Q: What does r²SCAN+rVV10 give for the Cd3Tl2Sb3 (20-1) surface (C2/m) (Tl termination above Cd)?
A: The theoretical electronic band gap of the surface is 0.27 eV.

Q: What does r²SCAN give for the Ru2HfSi (110) surface (Fm-3m) (Ru2HfSi termination above Ru2HfSi)?
A: The theoretical electronic band gap of the surface is 0.00 eV.

Q: What does r²SCAN give for the cubic WO3 (100) surface (half a plane of O termination above WO2)?
A: The theoretical electronic band gap of the surface is 0.40 eV.

Task: estimate the r²SCAN result for the (010) surface of BaRuO4 (P21/c) (ending in half a plane of O over O, BaRuO, O, O, BaRuO, O, 2 O and O).
Answer: theoretical electronic band gap of the surface 1.04 eV

Q: What does r²SCAN give for the (10-10) surface of CaAl12Si4O27 (P-3) (ending in O over AlO, O and O)?
A: The theoretical electronic band gap of the surface is 4.16 eV.

Task: estimate the r²SCAN result for the (001) surface of Al2WO6 (P42/mnm) (ending in AlO2 over WO2).
Answer: theoretical electronic band gap of the surface 2.01 eV

Q: What does r²SCAN give for the TlBF4 (100) surface (Pnma) (F (out of BF3) termination above BF2 (out of BF3), TlF, TlF, BF3, BF3 and TlF)?
A: The theoretical electronic band gap of the surface is 5.63 eV.

Q: What does r²SCAN give for the Ba6Y2W3O18 (10-14) surface (R-3m) (Ba termination above O)?
A: The theoretical electronic band gap of the surface is 2.56 eV.

Q: What does r²SCAN give for the H-type La2Si2O7 (010) surface (O termination above SiO)?
A: The theoretical electronic band gap of the surface is 4.48 eV.

Task: estimate the r²SCAN result for the La3Ta2N5Se2 (103) surface (I4/mmm) (half a plane of La termination above Se).
Answer: theoretical electronic band gap of the surface 0.48 eV

Task: estimate the r²SCAN+U result for the Mg2Co3O8 (011) surface (P-1) (O termination above O and MgCo).
Answer: theoretical electronic band gap of the surface 1.24 eV

Task: estimate the r²SCAN result for the spinel ZnIn2O4 (111) surface (half a plane of In termination above Zn).
Answer: theoretical electronic band gap of the surface 0.00 eV

Q: What does r²SCAN give for the LiGaSiO4 (110) surface (Pna21) (Li termination above O and LiO)?
A: The theoretical electronic band gap of the surface is 2.92 eV.

Q: What does r²SCAN+U give for the TiGeVO6 (100) surface (P42nm) (3 O termination above TiGeV)?
A: The theoretical electronic band gap of the surface is 0.84 eV.

Task: estimate the r²SCAN+U result for the low-temperature 4H-SrMnO3 (001) surface (half a plane of SrO termination above O and Mn).
Answer: theoretical electronic band gap of the surface 1.32 eV

Task: estimate the r²SCAN result for the β-BaZrF6 (201) surface (4 F termination above 2 F).
Answer: theoretical electronic band gap of the surface 6.86 eV

Task: estimate the r²SCAN+U result for the perovskite FeTiO3 (100) surface (2 O termination above O).
Answer: theoretical electronic band gap of the surface 1.48 eV

Task: estimate the r²SCAN+rVV10 result for the 2H-MoSe2 (0001) surface (P63/mmc) (Se termination above Mo).
Answer: theoretical electronic band gap of the surface 0.98 eV

Q: What does r²SCAN give for the (100) surface of LaCuMgS3 (P21/m) (ending in S over Mg)?
A: The theoretical electronic band gap of the surface is 1.10 eV.

Task: estimate the r²SCAN result for the 1:2 ordered perovskite Ba3CaNb2O9 (10-10) surface (half a plane of BaCaO termination above 2 O).
Answer: theoretical electronic band gap of the surface 3.19 eV

Q: What does r²SCAN give for the Rb2UO2Cl4·2H2O (010) surface (P-1) (Cl termination above H)?
A: The theoretical electronic band gap of the surface is 2.60 eV.

Task: estimate the r²SCAN+rVV10 result for the (110) surface of CsFe2Se3 (Cmcm) (ending in Se over Cs).
Answer: theoretical electronic band gap of the surface 1.29 eV

Q: What does r²SCAN give for the (11-1) surface of AuPO4 (C2/c) (ending in O (out of PO2) over PO (out of PO2) and O)?
A: The theoretical electronic band gap of the surface is 2.10 eV.

Q: What does r²SCAN give for the Nb2Pd3S8 (110) surface (Pbam) (Pd termination above S, S and Nb)?
A: The theoretical electronic band gap of the surface is 0.58 eV.

Q: What does r²SCAN give for the (001) surface of Sr2Cu2S3 (C2/m) (ending in S over Cu)?
A: The theoretical electronic band gap of the surface is 1.04 eV.

Task: estimate the r²SCAN+rVV10 result for the (110) surface of Ga2TeSe2 (I41md) (ending in half a plane of Se over Ga).
Answer: theoretical electronic band gap of the surface 2.02 eV

Task: estimate the r²SCAN result for the BiScO4 (100) surface (Cmmm) (O termination above BiScO2).
Answer: theoretical electronic band gap of the surface 0.00 eV

Task: estimate the r²SCAN result for the LaZnPO (101) surface (P4/nmm) (P termination above ZnO).
Answer: theoretical electronic band gap of the surface 0.91 eV

Q: What does r²SCAN give for the (010) surface of monazite-type LaAsO4 (P21/c) (ending in half a plane of O over O)?
A: The theoretical electronic band gap of the surface is 4.94 eV.

Q: What does r²SCAN give for the BaGe2 (001) surface (Pnma) (Ba termination above 2 Ge)?
A: The theoretical electronic band gap of the surface is 0.81 eV.

Q: What does r²SCAN give for the (100) surface of PrSiP3 (Pna21) (ending in 2 P over Si) (remark: 4f levels left out)?
A: The theoretical electronic band gap of the surface is 0.00 eV.

Q: What does r²SCAN give for the Lu2CdS4 thiospinel (110) surface (half a plane of Lu termination above S)?
A: The theoretical electronic band gap of the surface is 0.92 eV.